DFT-HSE06 gives interstitial fluorine adjacent to interstitial fluorine in alpha-gallium nitride (charge -1, spin 1/2, about Cs symmetry, nucleus: Ga with 4 N at 1.96 to 1.97 Å, 1.96 Å from the atom with the most spin) a C_Q(⁶⁹Ga) of 20.5 MHz, a η of 0.83, a site spin magnetisation (Voronoi-cell integration) of -0.005 electrons, an integrated s spin density inside the atomic PAW sphere of -0.003 electrons, a l = 1 component of the spin population in the atom's PAW sphere of -0.007 electrons and an atomic d spin population ρ_d (PAW sphere) of 0.003 electrons.